Simulation summary

When the (10-10) surface of delafossite AgCrO2 in R-3m (5.2 Å film) is calculated with DFT (PBE) (remark: not the ground state), the magnetic moment is 0.74 μB per atom.

When a (100) thin film of PdNi intermetallic (~13 Å slab cut parallel to {111} of the cubic parent structure, with Au occupying the outermost Pd sites) is calculated with LDA (VWN), the magnetic moment is 0.44 μB per atom.

When the (11-20) surface of titanium aluminum oxide (TiAlO3) in R3c (7.4-Å-thick slab) is calculated with DFT-LDA, the magnetic moment is 0.20 μB per atom.

When ordered EuSe0.25S0.75 in Pm-3m is calculated with PW91, the magnetic moment is 3.47 μB per atom.

We ran DFT (PBEsol) on RuCo2 intermetallic in P-3m1 (remark: not the ground state) and found that its magnetic moment is 0.87 μB per atom.

When the (110) surface of Mn2ZnAl intermetallic in P4/mmm (7.7-Å-thick slab) is calculated with DFT (PBE), the magnetic moment is 1.34 μB per atom.

We ran revPBE on the (100) surface of Fe2Co5 intermetallic in C2/m (4.1-Å-thick slab) and found that its magnetic moment is 2.09 μB per atom.

We ran r2SCAN meta-GGA on the (10-10) surface of MnBi in P63/mmc (7.3 Å film) and found that its magnetic moment is 1.88 μB per atom.

We ran r2SCAN meta-GGA on MgCo2 in P63/mmc and found that its magnetic moment is 1.04 μB per atom.

When VNbO4 in I-4m2 is calculated with RPBE, the magnetic moment is 0.31 μB per atom.

We ran DFT (PBEsol) on vanadium tantalum oxide (VTaO4) in F222 and found that its magnetic moment is 0.32 μB per atom.

We ran DFT (PBEsol) on a (11-20) thin film of chromium diboride (CrB2) (approx. thickness 7 Å, V instead of the outermost Cr) and found that its magnetic moment is 0.06 μB per atom.